First-principles data

- B2Cu2O5 (P-1): r2SCAN+U+rVV10 net magnetization 0.00 Bohr magnetons per atom
- CaO5V2 (Pmmn): r²SCAN net magnetization 0.00 Bohr magnetons per atom